Calculated properties

Pd2InSe3 (space group P-3m1)
functional: r2SCAN+rVV10
formation energy per atom: -0.46 eV atom⁻¹

PtTiO₄ (space group I4₁md, No. 109)
functional: DFT (r2SCAN)
shear modulus μ: 88 GPa
elastic modulus: 236 GPa

Na₂Mg(SO₃)₂·2H₂O (space group P-1, No. 2)
functional: r2SCAN+rVV10
ρ: 2.35 g/cm3
ΔE vs. competing phases: 55 meV per atom
cohesive energy per atom: 4.15 eV atom⁻¹

NaLi₂Bi (space group Fm-3m, No. 225)
functional: hybrid DFT (HSE06)
theoretical minimum direct band gap: 1.13 eV
theoretical band gap in the presence of spin-orbit coupling: 0.21 eV